| compound | space group | theory | result |
|---|---|---|---|
| Cu5Si2 | Cmcm, orthorhombic | r2SCAN | crystal density 7.11 g/cm3; formation energy ΔE_cp relative to the most competing phases 117 meV atom⁻¹; cohesive energy 4.07 eV per atom; N(E_F) 0.33 per eV per atom |
| Y2Ti2Co15 | R-3m, rhombohedral | r2SCAN | crystal density 7.77 g/cm3; formation energy ΔE_cp relative to the most competing phases 27 meV atom⁻¹; cohesive energy 4.78 eV per atom; N(E_F) 0.62 per eV per atom |
| IrPSe4 | P2/m, monoclinic | r2SCAN+rVV10 | crystal density 6.94 g/cm3; formation energy ΔE_cp relative to the most competing phases 94 meV atom⁻¹; cohesive energy 3.93 eV per atom |
| MnTi2O6 | C2/m, monoclinic | r2SCAN+U | crystal density 4.87 g/cm3; formation energy ΔE_cp relative to the most competing phases 116 meV atom⁻¹ |